formula	system	functional	remark	result
hydroxylated m-HfO$_2$($\bar{1}$11) with terminal and bridging OH coverages of 2.3 and 2.3 nm⁻²	surface O atom (bonded to Mo of the adsorbate; accepting an H bond from O; 0.7 Å above the adsorbate-free surface's top heavy atom) beside the adsorbed product of the step O-H* + MoOCl4 → O-MoOCl3* + HCl, adsorbed at a surface density of 0.76 × 10¹⁴ per cm²	HSE06 ΔSCF on r²SCAN+rVV10 geometries	its lab check passed, but had no case like this; the product may have lower forms	BE(O 1s) relative to E$_{vac}$ of the surface prior to adsorption (single-line experimental calibration) 536.08 eV; XPS chemical shift of O 1s from the substrate component 0.88 eV
α-cristobalite SiO$_2$(101) surface with 2.4 OSi(CH3)3 and 2.4 OH groups per nm²	surface O atom (bonded to H and Si, and to Hf of the adsorbate; 3.3 Å below the adsorbate-free surface's top heavy atom) beside intact adsorbed HfF4, adsorbed at a surface density of 0.61 × 10¹⁴ per cm²	PBEsol ΔSCF on r²SCAN+rVV10 geometries	its lab check passed, but had no case like this; one of several forms of this termination	BE(O 1s) relative to E$_{vac}$ of the surface prior to adsorption (single-line experimental calibration) 538.94 eV; XPS chemical shift of O 1s from the substrate component 1.72 eV
Al$_2$O$_3$ (amorphous, 7.2 surface OH per nm²)	O atom (bonded to C) of intact adsorbed RuCpEt(CO)2, adsorbed at a surface density of 0.90 × 10¹⁴ per cm²	r²SCAN ΔSCF on r²SCAN+rVV10 geometries	its lab check passed, but had no case like this; one small patch, and a learned potential made the glass; the surface is metastable, as it has a lower form	BE(O 1s) relative to E$_{vac}$ of the surface prior to adsorption (single-line experimental calibration) 538.77 eV; XPS chemical shift of O 1s from the substrate component 2.74 eV; O 1s BE shift from the substrate line (initial-state part only) 2.84 eV; final-state relaxation term in BE(O 1s) − BE(substrate O 1s) -0.10 eV
InGaZnO$_4$ (amorphous, 6.9 surface OH per nm²)	O atom (in HMoO3; bonded to H and Mo; accepting an H bond from O, donating an H bond to O) of the adsorbed product of the step O-MoO2Cl* + H2O → O-MoO2(OH)* + HCl (earlier: MoO2Cl2 binds at O-H and loses Cl as HCl), adsorbed at a surface density of 0.86 × 10¹⁴ per cm²	PBEsol ΔSCF on r²SCAN+rVV10 geometries	its lab check passed, but had no case like this; one small patch, and a learned potential made the glass; the surface is metastable, as it has a lower form; the product may have lower forms	BE(O 1s) relative to E$_{vac}$ of the surface prior to adsorption (single-line experimental calibration) 536.44 eV; XPS chemical shift of O 1s from the substrate component 1.80 eV
monoclinic HfO2(010) between Mo(110) electrodes	O atom (bonded to 3 Hf at 2.06 to 2.10 Å; 3.5 Å into the monoclinic HfO2(010) from the electrode's outer plane) in a stack	r²SCAN ΔSCF	atoms' shifts narrowly missed their lab check; one small model of the interface; the oxide's binding energies are probably too high	O 1s BE (vs. E$_F$, calibrated to one measured line) 530.99 eV
bare GaN(10-10)	O atom (in CH3O; bonded to C, and to Ga of the surface) of reacted MeOH (split into CH3O (on Ga) and H (on N)), coverage 1.01 per nm²	r²SCAN ΔSCF on r²SCAN+rVV10 geometries	its lab check passed, but had no case like this; other products may be lower	BE(O 1s) relative to E$_{vac}$ of the surface prior to adsorption (single-line experimental calibration) 535.36 eV
O-covered Ir(111) (0.25 ML, fcc sites, 2×2)	surface O atom (bonded to 3 Ir, and to Si of the adsorbate; 0.2 Å above the adsorbate-free surface's top heavy atom) beside reacted SiMe3Cl (split into C3H9Si (on O) and Cl (on Ir)), adsorbed at a surface density of 0.98 × 10¹⁴ per cm²	r²SCAN ΔSCF on r²SCAN+rVV10 geometries	its lab check passed, but had no case like this; other products may be lower	O 1s BE (vs. E$_F$, one-point calibration to experiment) 530.58 eV
CoSi$_2$(111) (bare, Si-Co-Si termination)	O atom (bonded to H, and to Si and Co of the surface) of intact adsorbed OH, adsorbed at a surface density of 0.91 × 10¹⁴ per cm²	RPBE ΔSCF on r²SCAN+rVV10 geometries	its lab check passed, but had no case like this	O 1s BE (vs. E$_F$, one-point calibration to experiment) 531.95 eV
bare NiAl(110)	O atom (bonded to C; O-C 1.14 Å; one of 2 alike) of intact adsorbed Ni(CO)4, coverage 1.08 per nm²	r²SCAN ΔSCF on r²SCAN+rVV10 geometries	its lab check passed, but had no case like this; partly dissociated, with a bond stretched by over 18%; at best metastable, as a reacted form is lower	O 1s BE (vs. E$_F$, one-point calibration to experiment) 533.10 eV
TiO$_2$(001) (anatase, hydroxylated, terminal OH at 4.7 nm⁻²)	-	r²SCAN ΔSCF on r²SCAN+rVV10 geometries	the real surface's full reconstruction is left out	oxygen 1s ionisation energy (interior line, approx. 5 Å below the surface, relative to vacuum, calibrated against a single measured line) 535.65 eV
structurally distorted (100)-oriented cubic TaN with a bare surface	O atom (bonded to 2 H, and to Ta of the surface) of intact adsorbed H2O, adsorbed at a surface density of 0.65 × 10¹⁴ per cm²	RPBE ΔSCF on r²SCAN+rVV10 geometries	its lab check passed, but had no case like this; the thin slab distorts; the surface is metastable, as it has a lower form; the slab is probably too thin, so it may be 0.4 eV off; at best metastable, as a reacted form is lower	O 1s BE (vs. E$_F$, one-point calibration to experiment) 534.44 eV
bare Cu2O(111)	surface O atom (bonded to 3 Cu, and to Hf of the adsorbate; 0.3 Å above the adsorbate-free surface's top heavy atom; one of 2 alike) beside the adsorbed product of the step HfCl4 → HfCl3* + Cl*, coverage 0.81 per nm²	HSE06 ΔSCF on r²SCAN+rVV10 geometries	its lab check passed, but had no case like this; another termination may be more stable; the surface is metastable, as it has a lower form; the product may have lower forms; less sure, as electrons probably drifted into a level that the hole pulls down	BE(O 1s) relative to E$_{vac}$ of the surface prior to adsorption (single-line experimental calibration) 535.81 eV; XPS chemical shift of O 1s from the substrate component 0.14 eV
pristine rutile GeO$_2$(110)	surface O atom (bonded to 3 Ge; 1.2 Å below the surface's top heavy atom; one of 12 alike)	PBEsol ΔSCF on r²SCAN+rVV10 geometries	its lab check passed, but had no case like this	O 1s binding energy (referenced to the vacuum level, calibrated to one measured line) 538.43 eV; XPS chemical shift of O 1s from the substrate component 0.50 eV
clean (010)-oriented NiSi surface (Pnma convention, b shorter than a and c)	O atom (bonded to C; one of 4 alike) of intact adsorbed Mo(CO)6, adsorbed at a surface density of 0.89 × 10¹⁴ per cm²	RPBE ΔSCF on r²SCAN+rVV10 geometries	its lab check passed, but had no case like this; the thin slab distorts; the surface is metastable, as it has a lower form; at best metastable, as a reacted form is lower; a bond of the surface opens	O 1s BE (vs. E$_F$, one-point calibration to experiment) 532.65 eV
hydroxylated wurtzite ZnO(0001) (5.6 bridging OH/nm²)	surface O atom (bonded to Zn, and to Si of the adsorbate; accepting an H bond from O; 0.7 Å above the adsorbate-free surface's top heavy atom) beside reacted SiCl4 (split into Cl3Si (on O) and Cl (on Zn)), adsorbed at a surface density of 0.92 × 10¹⁴ per cm²	r²SCAN ΔSCF on r²SCAN+rVV10 geometries	its lab check passed, but had no case like this; the slab has an unscreened polarization field; the slab's own field lowers the top's lines by roughly 0.2 eV against the substrate's; other products may be lower	BE(O 1s) relative to E$_{vac}$ of the surface prior to adsorption (single-line experimental calibration) 534.31 eV; XPS chemical shift of O 1s from the substrate component 1.03 eV; O 1s BE shift from the substrate line (initial-state part only) 0.10 eV
amorphous Al$_2$O$_3$ sandwiched between two W(110) electrodes	O atom (bonded to 1 Al at 1.83 Å and 2 W at 2.02 to 2.08 Å; 1.5 Å into the amorphous Al2O3 from the electrode's outer plane) in a stack	LAK ΔSCF on r²SCAN geometries	atoms' shifts narrowly missed their lab check; one small model of the interface; the stack has a lower, rebuilt form; the oxide's binding energies are probably too high	O 1s BE (vs. E$_F$, calibrated to one measured line) 530.53 eV
silicon (100) surface in the 2×1 reconstruction with one fluorine atom bonded to each dimer atom	O atom (bonded to 2 Si of the surface) of reacted N2O (split into N2 (with no bond to the surface) and O (on Si)), adsorbed at a surface density of 0.85 × 10¹⁴ per cm²	r²SCAN ΔSCF on r²SCAN+rVV10 geometries	other products may be lower	BE(O 1s) relative to E$_{vac}$ of the surface prior to adsorption (single-line experimental calibration) 537.86 eV
pristine rhodium (111) substrate	O atom (in CO; bonded to C; one of 2 alike) of reacted Mo(CO)6 (split into C4MoO4 (on Rh) and 2 × CO (on Rh)), adsorbed at a surface density of 1.01 × 10¹⁴ per cm²	r²SCAN ΔSCF on r²SCAN+rVV10 geometries	its lab check passed, but had no case like this; other products may be lower	O 1s BE (vs. E$_F$, one-point calibration to experiment) 530.27 eV
O-precovered Ru(0001) (0.25 ML, hcp sites, 2×2)	surface O atom (bonded to 3 Ru, and to Zr of the adsorbate; 0.1 Å above the adsorbate-free surface's top heavy atom) beside intact adsorbed Zr(NMe2)4, adsorbed at a surface density of 0.99 × 10¹⁴ per cm²	PBEsol ΔSCF on r²SCAN+rVV10 geometries	its lab check passed, but had no case like this	O 1s BE (vs. E$_F$, one-point calibration to experiment) 530.72 eV
clean (110)-oriented RuAl surface	O atom (in Cl3OW; bonded to W, and to Al of the surface) of reacted WOCl4 (split into Cl3OW (on Al and Ru) and Cl (on Al and Ru)), adsorbed at a surface density of 1.00 × 10¹⁴ per cm²	RPBE ΔSCF on r²SCAN+rVV10 geometries	its lab check passed, but had no case like this; other products may be lower	O 1s BE (vs. E$_F$, one-point calibration to experiment) 530.30 eV
pristine aluminum (111) substrate	O atom (in C5MoO5; bonded to C; one of 5 alike) of the adsorbed product of the step Mo(CO)6 → Mo(CO)5* + CO*, adsorbed at a surface density of 0.91 × 10¹⁴ per cm²	PBEsol ΔSCF on r²SCAN+rVV10 geometries	its lab check passed, but had no case like this; the product may have lower forms	O 1s BE (vs. E$_F$, one-point calibration to experiment) 532.77 eV
monoclinic HfO$_2$(010) slab contacted on both sides by TiN(001)	O atom (bonded to 3 Hf at 2.10 to 2.21 Å and 1 Ti at 2.23 Å; 2.1 Å into the monoclinic HfO2(010) from the electrode's outer plane) in a stack	r²SCAN ΔSCF	atoms' shifts narrowly missed their lab check; one small model of the interface; the stack has a lower, rebuilt form; the oxide's binding energies are probably too high	O 1s BE (vs. E$_F$, calibrated to one measured line) 531.56 eV
clean Ge(100)-p(2×2) surface with asymmetric dimers	O atom (in ClMoO2; bonded to Mo, and to Ge of the surface) of the adsorbed product of the step MoO2Cl2 → MoO2Cl* + Cl*, adsorbed at a surface density of 0.78 × 10¹⁴ per cm²	HSE06 ΔSCF on r²SCAN+rVV10 geometries	its lab check passed, but had no case like this; the product may have lower forms; less sure, as electrons probably drifted into a level that the hole pulls down	BE(O 1s) relative to E$_{vac}$ of the surface prior to adsorption (single-line experimental calibration) 535.06 eV
(110) surface of tungsten with a 2×1 superstructure of oxygen in threefold hollows at half-monolayer coverage	surface O atom (bonded to 3 W; level with the surface's top heavy atom; one of 8 alike)	r²SCAN ΔSCF on r²SCAN+rVV10 geometries	its lab check passed, but had no case like this	O 1s BE (vs. E$_F$, one-point calibration to experiment) 530.49 eV
bare β-Si3N4(0001)	O atom (bonded to 2 Si of the surface) of adsorbed atomic O, coverage 0.67 per nm²	PBEsol ΔSCF on r²SCAN+rVV10 geometries	its lab check passed, but had no case like this; the surface is metastable, as it has a lower form; a bond of the surface opens	BE(O 1s) relative to E$_{vac}$ of the surface prior to adsorption (single-line experimental calibration) 537.30 eV
fluorinated hexagonal La2O3(0001), with 15.0 F per nm²	surface O atom (bonded to 4 La; 2.3 Å below the surface's top heavy atom)	PBEsol ΔSCF on r²SCAN+rVV10 geometries	its lab check passed, but had no case like this; one of several forms of this termination; the surface is metastable, as it has a lower form; a little less sure, as it converged slowly	O 1s binding energy (referenced to the vacuum level, calibrated to one measured line) 534.81 eV
hydroxylated bixbyite Y$_2$O$_3$(111) surface with 3.1 bridging OH groups per nm²	surface O atom (bonded to 3 Y; 0.6 Å below the surface's top heavy atom; one of 9 alike)	r²SCAN ΔSCF on r²SCAN+rVV10 geometries	its lab check passed, but had no case like this	O 1s binding energy (referenced to the vacuum level, calibrated to one measured line) 532.53 eV; XPS chemical shift of O 1s from the substrate component -0.36 eV; O 1s BE shift from the substrate line (initial-state part only) -0.49 eV; final-state relaxation term in BE(O 1s) − BE(substrate O 1s) 0.13 eV
TiN(111), with a full layer of O in the places of the next N, and H on one O in three	surface O atom (bonded to 3 Ti, and to Al of the adsorbate; level with the adsorbate-free surface's top heavy atom) beside intact adsorbed AlEt3, coverage 1.08 per nm²	PBEsol ΔSCF on r²SCAN+rVV10 geometries	its lab check passed, but had no case like this; an idealized termination	O 1s BE (vs. E$_F$, one-point calibration to experiment) 530.93 eV
pristine rutile SnO$_2$(110)	surface O atom (bonded to 3 Sn, and to Mo of the adsorbate; 1.5 Å below the adsorbate-free surface's top heavy atom) beside the adsorbed product of the step MoO2Cl2 → MoO2Cl* + Cl*, adsorbed at a surface density of 0.78 × 10¹⁴ per cm²	r²SCAN ΔSCF on r²SCAN+rVV10 geometries	its lab check passed, but had no case like this; the product may have lower forms	BE(O 1s) relative to E$_{vac}$ of the surface prior to adsorption (single-line experimental calibration) 537.18 eV; XPS chemical shift of O 1s from the substrate component 0.24 eV; O 1s BE shift from the substrate line (initial-state part only) 0.23 eV; final-state relaxation term in BE(O 1s) − BE(substrate O 1s) 0.01 eV
(110) surface of molybdenum with a 2×1 superstructure of oxygen in threefold hollows at half-monolayer coverage	surface O atom (bonded to 3 Mo, and to Si of the adsorbate; 0.3 Å above the adsorbate-free surface's top heavy atom; one of 2 alike) beside reacted SiH2I2 (split into SiH2 (on O) and 2 × I (on Mo)), adsorbed at a surface density of 0.89 × 10¹⁴ per cm²	RPBE ΔSCF on r²SCAN+rVV10 geometries	its lab check passed, but had no case like this; other products may be lower	O 1s BE (vs. E$_F$, one-point calibration to experiment) 531.50 eV